DFT results

optB88-vdW//rev-vdW-DF2 run on reaction Co(iPr-dad)2* → Co(CH3CH(CH3)NCHCNCH(CH3)CH3)(iPr-dad)* + H* on Si-terminated CoSi2(111) precovered with 2.0 N(CH3)2 per nm², 1.49 nm² cell, iPr-dad: 1,4-diisopropyl-1,4-diazabutadiene (remark: the same calculation in rev-vdW-DF2 missed its lab check on clean surfaces' barriers; the barrier may be too high, as the path starts above the reactants' lowest state; any barrier to entering the layer is left out) finished: E_TS relative to the gas-phase reactant = -0.53 eV
r2SCAN run on Ti₂CN (#141), vacancy-mediated migration of Fe, ordered-alloy cell, substitutional defect at Ti as a complex with a Ti monovacancy (remark: this method missed its lab check) finished: activation energy of diffusion at a fixed vacancy concentration = 3.74 eV
r2SCAN run on amorphous In-Ga-Zn oxide (In:Ga:Zn = 3:2:1), Ga atom (bonded to 4 O; 3.15 Å from the defect) at an O vacancy with two H 2.1 and 4.1 Å away (charge +2; as one H on metal and a hydroxyl; the missing O was bonded to 1 In and 2 Ga; the metals nearest to the vacant site are Ga at 2.4 Å, In at 2.5 Å, Ga at 2.6 Å, In at 3.2 Å and In at 3.3 Å) (remark: not checked against measurements; a learned potential made the glass; without the cell's charged background, about 0.2 eV higher per unit of positive charge; with the core hole its sign may differ) finished: initial-state Ga 1s core-level binding energy shift relative to the Ga average in the defect-free film = -0.04 eV, initial-state Ga 1s core-level shift (CLS) from the same atom's binding energy in the pristine structure = 0.34 eV
PBEsol on r2SCAN geometries run on tantalum hemicarbide (#164), point defect Ge_{Ta}, rich limits from the elemental reference phases or the onset of spontaneous vacancy formation, neglecting secondary compound phases (remark: not checked against measurements) finished: Ge impurity formation energy in the Ta-rich limit, referenced to bulk Ge = 3.18 eV, Ge impurity formation energy in the C-rich limit, referenced to bulk Ge = 2.18 eV
DD-PBE0 on HSE06 geometries run on beta-gallium oxide (#12), Li_{Ga}-V_{O} complex, charge +2, spin 1, on the Ga site with 4 O at a mean 1.84 Å and the O site with 3 Ga at a mean 1.91 Å, about Cs symmetry, nucleus: Ga with 4 O at 1.83 to 1.89 Å, 1.89 Å from the atom with the most spin, mean of 2 alike (remark: the isotropic part lacks core polarization) finished: isotropic hf interaction constant a of ⁶⁹Ga = -36.3 MHz, ⁶⁹Ga anisotropic hyperfine parameter b (A∥ = a + 2b) = 0.61 MHz
HSE06 run on zinc-blende gallium phosphide, point defect Li_{Ga} (remark: may be too deep) finished: E(1-/2-) - E_VBM = 0.53 eV, E_CBM - E(1-/2-) = 1.73 eV
ωB97X-D3(BJ) run on transition state of the gas-phase addition MoO2Cl2 + SiH3N(CH3)2 → MoO(N(CH3)2)(SiH3O)Cl2, singlet-state reaction finished: d(Si–N) of the breaking bond = 2.00 Å, Mayer bond order (MBO) of the Si–N bond being broken = 0.57, r(Mo–N) for the bond being formed = 2.15 Å, Mayer bond order of the incipient Mo···N bond = 0.63, r(Si–O) for the bond being formed = 1.83 Å, Mayer bond order of the incipient Si···O bond = 0.66
HSE06 run on wurtzite AlN (P63mc), Co on Al's site, charge +1, spin 5/2, about C3v symmetry, nucleus: Al with 4 N at 1.88 to 1.94 Å, 3.1 Å from the atom with the most spin, mean of 3 alike (remark: the isotropic part lacks core polarization) finished: isotropic component of the aluminum-27 hyperfine interaction = 1.16 MHz, ²⁷Al anisotropic hyperfine constant b (A∥ = a + 2b) = 0.88 MHz